Co<sub>6</sub>HfGe<sub>4</sub>Si<sub>2</sub> in P-6m2, #187, (11-20) in-plane biaxial strain of -2% / DFT (r2SCAN) / volume per atom 12.1 Å³ per atom